Crystal	Symmetry	Case	Method	Remark	Result
silicon carbodiimide nitride	Aea2	point defect Ar_{i}	HSE06 hybrid DFT	the carriers may be the host's own; a lower state may be missing; a charge may not be stable; the host's gap may be too narrow; this method missed its lab check	transition level above valence band (0/-2) 4.69 eV; transition level below conduction band (0/-2) 1.09 eV; transition level above valence band (-2/-4) 5.49 eV; transition level below conduction band (-2/-4) 0.29 eV
H-terminated Ge(100)-(2×1) (one H per dimer atom)	-	band of the bend of GeH bonded to three Ge (2 modes per cell) at the reacting site before the step Ge-H* + Hf(NEtMe)4 → Ge-NEtMe* + HfH(NEtMe)3, 1.3 nm² cell	r2SCAN+rVV10	-	harmonic wavenumber (intensity-weighted mean) 555 cm-1; harmonic wavenumber with D in place of H 396 cm-1